Compound & Functional & Hirshfeld charge on the Cu in the first reactant [e] & O-H distance (reacting bond in the second reactant) [Å] & O-H Mayer bond order (reacting bond in the second reactant) & Hirshfeld charge on the O in the second reactant [e] \\
\hline
gas-phase oxidative addition of CH3OH to CuI to form CuH(CH3O)I & ωB97X-D3(BJ) & 0.36 & 0.96 & 0.98 & -0.26 \\